r2SCAN predicts that a (110) slab of chalcopyrite zinc germanium arsenide in #122 (slab thickness = 10.2 Å) has an ionisation energy of 5.2 eV.
PBEsol gives a sheet of MoSeTe in #160 (1-layer-thick film) (remark: doubtful) an ionisation energy of 5.5 eV.
PBE+D3(BJ) gives the (110) surface of cubic BAs in F-43m (6.7 Å film) an ionisation energy of 5.2 eV.
PBE gives a (11-20) film of LaCuO₂ (~8 Å thick, outermost La replaced by Al) an ionisation energy of 5.3 eV.
PBEsol predicts that a (001) slab of tetragonal stannous fluoride (slab thickness = 12.4 Å) has an ionisation energy of 5.7 eV.
r2SCAN predicts that a (111) slab of antifluorite sodium telluride (slab thickness = 8.2 Å) has an ionisation energy of 4.3 eV.
r2SCAN+D3(BJ) predicts that a sheet of Bi2Sb2SeTe5 in C2/m (2 layers) has an ionisation energy of 5.1 eV.
BLYP predicts that a (11-20) slab of Cd₂HgS₂Se in #156 (slab thickness = 4.3 Å) has an ionisation energy of 5.4 eV.
r2SCAN+rVV10 gives a sheet of 3R-molybdenum diselenide (3 layers thick) (remark: doubtful) an ionisation energy of 5.2 eV.
rev-vdW-DF2 gives a (110) slab of α-tin monosulfide in #62 (slab thickness = 7.6 Å) an ionisation energy of 5.3 eV. When SnS (Pnma) is measured, the ionisation energy is 4.71 eV (single crystal, 300 K, XPS).
PBE gives a (11-20) slab of MgCdZnO₃ in #156 (slab thickness = 7.9 Å) an ionisation energy of 5.2 eV.
LDA gives a (10-10) slab of Pb₂CdS₂Se in #164 (slab thickness = 3.6 Å) an ionisation energy of 4.6 eV.